With PBE+U, we obtain for RbNiSnO4 (Pnma) a formation energy from the elements of -1.47 eV/atom.
With vdW-DF, we obtain for InB7N8 (Imm2) (remark: doubtful: it includes the strain energy of another functional's geometry) a formation energy from the elements of -0.61 eV/atom.
With DFT-r2SCAN, we obtain for InAuH2O4 (Pm) (remark: doubtful: it includes the strain energy of another functional's geometry) a formation energy from the elements of -0.87 eV/atom.
With PET-OMat-S (machine-learned potential), we obtain for ordered Sn0.5Ge0.5Se0.5Te0.5 (P4/mmm) a formation energy from the elements of -0.18 eV/atom.
With RPBE, we obtain for HfSi3C4 (R3m) a formation energy from the elements of -0.10 eV/atom.
With SevenNet-l3i5+D3(BJ) (machine-learned potential), we obtain for yttrium oxide (R-3c) a formation energy from the elements of -3.59 eV/atom. When Y2O3 (cubic, Ia-3) is measured, the formation enthalpy is -455.4 kcal/mol (298 K).
Calculations on HfTiSSe3 (P3m1) with PET-OMat-S (machine-learned potential) (remark: doubtful: it includes the strain energy of another functional's geometry) yield a formation energy from the elements of -1.25 eV/atom.
Calculations on PtCdPb (P-43m) with SCAN yield a formation energy from the elements of -0.26 eV/atom.
With PET-OMat-S (machine-learned potential), we obtain for TiTaNb2Ir8 (R3m) a formation energy from the elements of -0.28 eV/atom.
Calculations on TbLa2Mn3Ge7 (Amm2) with DFT-PBE yield a formation energy from the elements of -0.44 eV/atom.
With DFT (LDA), we obtain for SrBaHfSnO6 (P4/mmm) (remark: doubtful: it includes the strain energy of another functional's geometry) a formation energy from the elements of -3.13 eV/atom.
Calculations on MoTaS3Se (P3m1) with DFT-PBEsol (remark: doubtful: it includes the strain energy of another functional's geometry) yield a formation energy from the elements of -1.03 eV/atom.